Computed values

| formula | space group | system | theory | remark | γ_surf [J/m²] |
|---|---|---|---|---|---|
| tetragonal CaCu2SiS4(001) surface | I-42m | - | DFT-r2SCAN | may be polar | 1.05 |
| Nb2Ni5Cu | Pm | (201) surface, no spin | DFT-r2SCAN | - | 2.38 |
| cubic Ni20GaGe2B6(311) surface | Fm-3m | spin polarization neglected | DFT-r2SCAN | - | 2.44 |
| orthorhombic Mg2Ag3Ga(100) surface | Cmmm | - | DFT-r2SCAN | - | 0.96 |
| MnOs2 | Cmcm | (001) surface | DFT-r2SCAN | - | 2.56 |
| orthorhombic neodymium cobaltite(100) surface | - | spin polarization neglected | DFT-r2SCAN | - | 1.69 |
| HfW4C5 | P63/mmc | (0001) surface | DFT-r2SCAN | - | 4.11 |
| monoclinic Hg2ScIn3Sn2S12(010) surface | C2/m | - | r2SCAN+rVV10 | - | 0.75 |
| Pt2SbP7F24 | R3m | (21-31) surface | r2SCAN+rVV10 | - | 0.12 |
| Ca2MgN2 | Cmc21 | (001) surface | DFT-r2SCAN | may be polar | 1.14 |
| tetragonal LaCo9Ge4(112) surface | I4/mcm | - | DFT-r2SCAN | - | 1.82 |
| Mn2FeRh4Sb | P4/mmm | (100) surface | DFT-r2SCAN | - | 1.66 |
| rhombohedral CaMgSeS(10-14) surface | R3m | - | r2SCAN+rVV10 | - | 0.56 |
| trigonal Ti2TaO2N(20-21) surface | P3121 | - | DFT-r2SCAN | - | 2.27 |
| cubic Pt3Ga3Ge4(321) surface | Im-3m | - | DFT-r2SCAN | - | 0.76 |
| monoclinic NiIrAs2Se2(100) surface | Pc | - | DFT-r2SCAN | - | 0.64 |